{"compound": "Ag2BiO3", "space_group": "Pnna", "system": "relaxed using the r2SCAN functional, a the shortest axis and c the longest", "method": "HSE06 + Boltzmann transport with a constant mean free path", "remark": "the same calculation in r2SCAN missed its lab check; its Fermi surface is small, so slight doping could change this greatly; so anisotropic that a polycrystal's value can lie far from the mean", "ordinary Hall effect (OHE) coefficient in a weak a-axis magnetic field at 295 K (negative for electrons) [×10⁻¹⁰ m³/C]": -650, "ordinary R_H at 295 K (H ∥ b, low-field limit, negative if electron-like) [×10⁻¹⁰ m³/C]": -379, "low-field ordinary R_H (295 K, H ∥ c) [×10⁻¹⁰ m³/C]": 438, "ordinary ⟨R_H⟩ (295 K, B → 0, orientation average) [×10⁻¹⁰ m³/C]": -197}
{"compound": "the gas-phase reaction NiCp2 + H2 → NiCpH + CpH", "method": "r²SCAN-D4//PBE0-D3(BJ)", "remark": "not checked against measurements", "reaction enthalpy at 298 K [kJ mol⁻¹]": 168.1}
{"compound": "gaseous VO(OMe)", "system": "name: methoxooxovanadium", "method": "ωB97M-V//ωB97X-D3(BJ)", "V 3d contribution to the orbital from which the electron is removed in vertical ionisation [%]": 95, "RMS radius of the vertically ionized orbital [Å]": 1.0}
{"compound": "alpha-quartz silica", "space_group": "P3221", "system": "silicon-site zirconium complexed with the silicon vacancy, charge state -1, total spin 1/2, approximate point group C1", "method": "HSE06", "total spin population on the O atoms [electrons]": 1.00, "total spin population on the Si atoms [electrons]": 0.01, "total spin population on the Zr atoms [electrons]": 0.00}
{"compound": "dissociative (e,2e) reaction of gas-phase Si2HCl5 leading to atomic Cl and rearranged SiCl3SiHCl⁺", "system": "parent molecule: pentachlorodisilane", "method": "B2GP-PLYP-D3(BJ)//ωB97X-D3(BJ)", "remark": "not checked against measurements", "thermodynamic energy threshold E_thr at 0 K [eV]": 12.07}
{"compound": "V_O–S complex near the a-Al2O3/a-InGaZnO4 interface", "system": "6.4 Å deep in a-InGaZnO4, measured from interface 1", "method": "HSE06", "remark": "one site in one model; the defect moves or rebonds away from this site; a lower structure may be missing; not checked against measurements", "binding energy of S relative to a free S atom (positive if bound), Fermi level at the CBM of amorphous InGaZnO4 [eV]": 2.50}
{"compound": "anatase TiO2(001) hydroxylated to 4.7 terminal OH groups/nm²", "system": "O atom (in C6H15O3Ti; bonded to C and Ti, and to Ti of the surface) of the adsorbed product of the step O-Ti(OiPr)3* + H2O → O-Ti(OH)(OiPr)2* + iPrOH (earlier: Ti(OiPr)4 binds at O-H and loses OiPr as iPrOH), surface coverage 0.78 nm⁻²", "method": "HSE06 ΔSCF on r²SCAN+rVV10 geometries", "remark": "its lab check passed, but had no case like this; the real surface's full reconstruction is left out; the product may have lower forms", "O 1s BE (vs. E_vac of the adsorbate-free surface, one-point calibration to experiment) [eV]": 536.82, "O 1s binding energy shift relative to the substrate peak [eV]": 1.07}
{"compound": "body-centered cubic molybdenum", "system": "diffusion of molybdenum-site vanadium via molybdenum vacancies, path: the lowest for long-range travel", "method": "PBEsol", "remark": "a rival form or path lies close; this method missed its lab check", "migration energy E_m at ΔV/V_0 = -1.5% (hydrostatic) [eV]": 1.423, "migration energy E_m at ΔV/V_0 = +1.5% (hydrostatic) [eV]": 1.372, "activation energy for migration in the most favorable orientation, (110) biaxial strain of -2% [eV]": 1.352, "activation energy for migration in the most favorable orientation, (110) biaxial strain of +2% [eV]": 1.280, "migration energy at -1% strain under uniaxial stress along [100], most favorable orientation [eV]": 1.401, "migration energy at +1% strain under uniaxial stress along [100], most favorable orientation [eV]": 1.384}